When Ga_As in AsNi₂ [Fm3̄m] (12.5% Ga doping) is calculated with HISS, the mean density of states in a window of roughly ±0.4 eV centred on E_F is 0.559 states/eV per atom.
When Zr_Ag in silver aluminum sulfide [P3m1] (1-in-9 replacement) is calculated with r2SCAN+rVV10, the total spin magnetic moment of the cell is 2.999 μB and the largest atomic spin magnetic moment is 0.977 μB.